Computed values

DFT (r2SCAN) predicts that a pair made of the O self-interstitial and Ti on the Hf site in m-HfO₂ (net charge +2 e) (remark: such values missed their lab check) has an initial-state O 1s binding-energy shift from the perfect crystal (one atom 2.9 Å from the defect's centre) of 0.85 eV, an initial-state O 1s binding-energy shift from the perfect crystal (mean over 2 atoms 3.1 Å from the defect's centre) of 0.40 eV, an initial-state O 1s binding-energy shift from the perfect crystal (one atom 3.4 Å from the defect's centre) of 0.50 eV and an initial-state O 1s binding-energy shift from the perfect crystal (one atom 3.7 Å from the defect's centre) of 0.34 eV.
RPBE//r2SCAN+rVV10 predicts that the reaction Br* + H* → HBr(g) (recombinative desorption) at facing atoms of two dimer rows (Si-Br and Si-H) on otherwise clean Si(001)-2×1 (2.36 nm² cell) (remark: r2SCAN+rVV10 missed its lab check on barriers; a spin crossing wasn't calculated; a state with two lone dangling bonds may have a lower, spin-polarized form; no saddle was found) has an activation barrier of 1.99 eV.
harmonic transition-state theory on RPBE//rev-vdW-DF2 predicts that NH₂(a) → NH(a) + H(a) on the Si-terminated (101̄2) face of NbSi₂ (remark: the surface itself rearranges) has a log10 of the forward rate constant in s⁻¹ (200 °C) of -0.7, a log10 of the forward rate constant in s⁻¹ (300 °C) of 1.7, a log10 of the forward rate constant in s⁻¹ (400 °C) of 3.4 and a log10 of the backward rate constant in s⁻¹ (300 °C, per site at unit coverages) of 0.4.
r2SCAN+rVV10//rev-vdW-DF2 gives the reaction CH3C(CH3)N* → CH3C(CH2)N* + H* on Ni(111) (remark: not checked against measurements) a reaction energy (each species adsorbed separately) of 0.15 eV.
rev-vdW-DF2 gives an ordered monolayer of the phosphonic acid C12H24F3O3P (R-PO(OH)2 → RPO3H* + H*, R = 12,12,12-trifluorododecyl, H* on a surface anion) on bare α-Al2O3(0001) (3.41 molecules per nm², 2 per cell) (remark: not checked against measurements; protons moved, so the layer isn't quite the equation's product; includes a rearrangement of the surface) a reaction energy per molecule (from the uncoated surface and the gas, negative if favourable) of -4.58 eV and a reaction energy per area (from the uncoated surface and the gas, negative if favourable) of -15.6 eV/nm².
DFT (r2SCAN) predicts that diffusion of the Cu self-interstitial along the (112)[1-10] symmetric tilt grain boundary in θ-CuAl2 (remark: not checked against measurements; may depend on the cell's width) has a migration barrier (along [1-10]) of 1.26 eV, a migration barrier (along [11-1]) of 1.26 eV, a migration barrier in the easiest direction minus the bulk's of 0.52 eV and a migration barrier in the easiest direction minus the bulk's, plus the segregation energy of -0.72 eV.
r2SCAN+rVV10 predicts that the etch step ClF3(g) → ClF2 (near the surface, with no covalent bond to it) + F (on 1 S), where the ClF2 is held as an anion (ClF3 breaking its Cl-F bond) on monolayer WS2 (lateral cell size: 1.39 nm²) (remark: not checked against measurements) has an activation barrier (from the adsorbed state) of 0.38 eV, a transition-state energy (relative to the separated reactants) of 0.01 eV, a reverse barrier of 0.32 eV and an overall barrier (largest rise from any state to a later one) of 0.38 eV.
PBE0-D3(BJ)//ωB97X-D3(BJ) gives gaseous InMe(NMe2) (name: (dimethylamido)(methyl)indium) (remark: not checked against measurements) a vertical ionization energy of 7.21 eV, an adiabatic ionization energy of 6.10 eV, a vertical electron affinity of 1.08 eV, an adiabatic electron affinity of 1.53 eV and an anion vertical detachment energy of 1.76 eV.
DFT (PBEsol) predicts that the migration of a substitutional Sn impurity atom into a neighboring V_Ru in Ru (P6₃/mmc) (hop length 2.64 Å, hop vector (0.33, 0.67, 0.5) in units of the lattice vectors a, b, c) (remark: not checked against measurements) has an energy barrier of 0.88 eV.
r2SCAN-D4//ωB97X-D3(BJ) predicts that the gas-phase dissociative electron attachment e⁻ + TaCl4(NEt2) → TaCl3(NEt2) + Cl⁻ (remark: not checked against measurements) has a thermochemical threshold energy at 0 K of 0.31 eV.
HSE06 ΔSCF on r2SCAN geometries predicts that a pair made of a H interstitial and S on the O site in α-quartz SiO₂ (P3₂21) (charge -1, atom: O with 2 Si at 1.58 to 1.64 Å, 2.2 Å from the defect) (remark: such values missed their lab check) has a core-level O 1s binding-energy shift (relative to the perfect crystal) of -1.83 eV.
RPBE//r2SCAN+rVV10 gives the etch reaction LaF3(s) + 2 PMe3(g) → LaF3(PMe3)2(g) of bulk solid LaF₃ (P-3c1) (remark: only r2SCAN+rVV10 has a lab check's verdict) an overall reaction energy per atom removed of 1.45 eV.
DFT (r2SCAN) predicts that an O atom (bonded to 1 In, 1 Ga and 1 Zn; to 2 In, 1 Ga and 1 Zn without the defect; 2.95 Å from the defect) at an O vacancy (charge 0; the missing O was bonded to 2 In and 2 Zn; nearest metals In at 1.4 Å, Zn at 1.8 Å, In at 2.4 Å, Zn at 2.8 Å and In at 3.8 Å) in am-InGaZnO₄ (remark: not checked against measurements; a learned potential made the glass; with the core hole its sign may differ) has an initial-state O 1s binding-energy shift (relative to its element's mean in the defect-free film) of -0.55 eV and an initial-state O 1s binding-energy shift (relative to the same atom without the defect) of -0.56 eV.
hybrid DFT (HSE06) predicts that Pᵢ migration in zircon-type ZrSiO₄ (path: the lowest for long-range travel along one line, charge -1) (remark: not checked against measurements) has a migration barrier of 0.86 eV.
r2SCAN+rVV10 gives rock salt AlN with Er on 8.33% of the cation sites (stress-free, one quasi-random Al44Er4N48 cell) a mean Bader charge of Al of 2.53 e, a mean Bader charge of Er of 1.91 e and a mean Bader charge of N of -2.48 e.
rev-vdW-DF2 predicts that SiCl2OC(CH3)(CHC(CH3)(O)) adsorbed on Si-terminated MnP-type RhSi(011) (axes b < a < c) (remark: some starts fell apart, so it may be short-lived) has a O-Si bond length within the adsorbate of 1.66 Å and a longest Si-Cl bond length within the adsorbate of 2.33 Å.
ωB97M-V//ωB97X-D3(BJ) gives the gas-phase dissociative electron attachment e⁻ + HfBr(NMe2)3 → HfBr(NMe2)2⁻ + NMe2 (remark: not checked against measurements) a thermochemical threshold energy at 0 K of 3.76 eV.
rev-vdW-DF2 predicts that an ordered monolayer of the phosphonic acid C6H2F5O3P (R-PO(OH)2 → RPO3H* + ½ H2, R = pentafluorophenyl) on pristine (111) facet of Cu (2.6 × 10¹⁴ molecules/cm², 1 per cell) has a mean number of bonds to the surface of 2 per molecule and a mean bond length from the molecule's O to the surface's Cu of 2.01 Å.
rev-vdW-DF2 predicts that MoF₆* → MoF₅* + F* on Si-terminated tetragonal MoSi₂(112) with 9.7 F/nm² preadsorbed (periodic surface cell of 1.24 square nanometres) (remark: this method missed its lab check on clean surfaces' barriers; the surface itself rearranges; the layer rearranges into a higher form than its reference, and a lower one may exist; an adsorbed state may be short-lived; the barrier may be too high, as the path starts above the reactants' lowest state; may include a further rebuilding of the surface) has an activation barrier from the adsorbed reactant of 0.36 eV.
HSE06 on r2SCAN geometries gives an H atom (neighbours Zn at 1.69 Å (which has 4 O), Zn at 1.73 Å (3 O); nearest O at 2.31 and 2.50 Å) at interstitial H (charge 0; as H on metal; nearest metals Zn at 1.7 Å, Zn at 1.7 Å, Zn at 2.4 Å, Zn at 2.7 Å and Zn at 2.8 Å) in amorphous In-Zn oxide (In:Zn = 1:5) (remark: a learned potential made the glass; this form is never the stable one in HSE06) an isotropic ¹H hyperfine coupling of 693 MHz, a principal ¹H hyperfine value (smallest in size) of 692 MHz, a principal ¹H hyperfine value (middle in size) of 693 MHz and a principal ¹H hyperfine value (largest in size) of 695 MHz.
ωB97M-V//r2SCAN+rVV10 predicts that the reaction N-SiH2Cl* + H → N-SiHCl* + H2 (hydrogen abstraction by a radical; following N-H* + SiH2Cl2 → N-SiH2Cl* + HCl; the grafted Si is bonded to one NH of the surface) on β-Si₃N₄ (0001) surface with NH₂ and NH densities of 6.0 and 6.0 nm⁻², respectively (1.50 nm² simulation cell) (remark: not checked against measurements) has an activation barrier (from the adsorbed state) of 0.10 eV, a transition-state energy (relative to the separated reactants) of 0.16 eV, a reverse barrier (from the adsorbed products) of 0.67 eV and an overall barrier (largest rise from any state to a later one, desorption included) of 0.16 eV.
harmonic transition-state theory on RPBE//rev-vdW-DF2 gives scission of SiFI3* into SiI3* and F* on the (011) face of PtSi terminated by Si (axes b < a < c) (remark: a pose with a barely broken bond is lower; the path may rise further; only an estimate, as no saddle converged; further bonds break past the saddle) a log10 of the backward rate constant in s⁻¹ (300 °C, per site at unit coverages) of -2.9.
transition-state theory on optB88-vdW//r2SCAN+rVV10 gives the reaction HfCp(NMe2)3 → Hf(C5H5)(NMe2)2* + NMe2* (HfCp(NMe2)3 = (cyclopentadienyl)tris(dimethylamido)hafnium) at a full inhibitor layer of octylphosphonic acid (bound by OctPO3H2 → PC8H18O3* + ½ H2; 5.4 per nm²), less one molecule per cell, on clean (110) surface of tungsten (surface cell area 1.48 nm², p = 10 Pa) (remark: not checked against measurements; a surface atom is drawn up, over an unknown barrier; from a constrained structure, not a true saddle; the final products' energy is unknown; the inhibitors move aside, over an unknown barrier; the reference layer relaxed to a lower form; with estimated vibrations) a log10 of the net rate per site in s⁻¹, ignoring competing reactions (150 °C) of -105.6, a log10 of the net rate per site in s⁻¹, ignoring competing reactions (250 °C) of -86.8 and a log10 of the net rate per site in s⁻¹, ignoring competing reactions (350 °C) of -74.0.
PBEsol ΔSCF on r2SCAN+rVV10 geometries predicts that a Cl atom (in BCl2; bonded to B, and to 2 Mo of the surface) of the adsorbed product of the step BCl3 → BCl2* + Cl* on bare Mo(110) (coverage 0.89 per nm²) (remark: not checked against measurements; the product may have lower forms) has a core-level Cl 2p3/2 binding-energy shift (relative to Cl bonded to B in gaseous BCl3, after adding the adsorbate-free surface's work function) of -2.18 eV.
r2SCAN+rVV10 predicts that Mo(CO)₆ on a TiN(111) slab whose next N layer is fully exchanged for O (1.08 intact molecules per nm²) (remark: not checked against measurements; an idealized termination) has an adsorption energy (negative if bound) of -0.47 eV.
CCSD(T)//PBE0-D3(BJ) predicts that the gas-phase reaction Sb(NMe2)2 → Sb(NMe2) + NMe2 (remark: not checked against measurements; a ground state's spin is unsure) has a bond dissociation enthalpy at 298 K of 206.6 kJ/mol.
scalar-relativistic r2SCAN gives an isolated pair of neutral P and Ru atoms (lowest electronic state found, spin-unrestricted) an expectation value of S² (1.1 Å apart) of 0.76, an expectation value of S² (1.2 Å apart) of 0.76, an expectation value of S² (1.3 Å apart) of 0.76, an expectation value of S² (1.4 Å apart) of 0.76, an expectation value of S² (1.5 Å apart) of 0.76 and an expectation value of S² (1.6 Å apart) of 0.76.
HSE06+rVV10 on r2SCAN+rVV10 geometries gives one K atom on an unsupported 1H-MoS₂ monolayer in which a single Mo is replaced with Nb (remark: not checked against measurements) a barrier to pass through the sheet from where it lands of 11.63 eV.
hybrid DFT (HSE06) predicts that wurtzite Al₀.₈₃Sc₀.₁₇N doped with 2.08% Y on the cation sites (0 GPa, Al₃₉Sc₈YN₄₈ quasirandom supercell, single configuration, one polar domain) (remark: not checked against measurements) has a piezoelectric constant e33 of 1.97 C/m², a piezoelectric constant e31 of -0.67 C/m², a piezoelectric constant e15 of -0.31 C/m² and a piezoelectric constant e31,f of a clamped film of -1.57 C/m².
ωB97M-V//ωB97X-D3(BJ) gives the gas-phase dissociative electron attachment e⁻ + CuCp(NCMe) → Cu(NCMe) + Cp⁻ (NCMe: acetonitrile) (remark: not checked against measurements) a thermochemical threshold energy at 0 K of 1.63 eV.
B3LYP-D4/C-PCM predicts that the third transition state in the aqueous cleavage of the Sn-O bond of Sn(OH)3-OSi(OH)3 (a cluster model of a silicate of Sn) by F⁻ (3 further explicit waters, etchant at 1 mol/L, a path on which the metal first binds the new group; at this point: Sn-O breaks) has a Sn-O distance (bond to the leaving group) of 3.331 Å and a magnitude of the imaginary frequency of 48 cm-1.
hybrid DFT (HSE06) predicts that N-doped amorphous In-Zn-O (one N_O, In:Zn = 1:2) (remark: a learned potential made the glass; not checked against measurements, and a related check on crystals missed) has a standard deviation over sites of the transition level (+1/-1) of 0.19 eV and a standard deviation over sites of the transition level above valence band (+1/-1) of 0.23 eV.